| formula | system | functional | remark | product Si-Br bond length (new bond) [Å] | product O-H bond length (new bond) [Å] |
|---|---|---|---|---|---|
| amorphous SiO2 with 4.1 OH per nm² | etch step (*O)3SiF + HBr(g) → (*O)2SiBrF + *OH (HBr breaking the Si-O back bond), at the Si that starts bonded to F at 1.58, O at 1.60, O at 1.61 and O at 1.63 Å, whose 1.63 Å bond breaks, 1.45 nm² cell | r²SCAN+rVV10 | one patch of a glass that a learned potential made; one site of one small amorphous model; the reference surface relaxed to a lower form; the surface is metastable, as it has a lower form | 2.19 | 0.97 |